Compound & System & Theory & Remark & QCC C_Q for In-115 [MHz] & EFG asymmetry parameter η \\
\hline
amorphous-phase InGaZnO$_{4}$ & In atom (with a share of the trapped electrons; neighbours O at 2.10, 2.17 and 2.22 Å; nearest metal Ga at 2.57 Å; 5.11 Å from the defect) at an O vacancy holding one H (charge -1; as H on metal; the missing O was bonded to 1 In, 1 Ga and 2 Zn; nearest metals Zn at 1.9 Å, Zn at 2.1 Å, In at 2.7 Å, Ga at 2.7 Å and Zn at 3.1 Å) & HSE06 on r2SCAN geometries & such values missed their lab check, which had only other elements; a learned potential made the glass; metals trap two of the electrons, and in HSE06 such forms are almost never as stable as charge +1 & -363 & 0.61 \\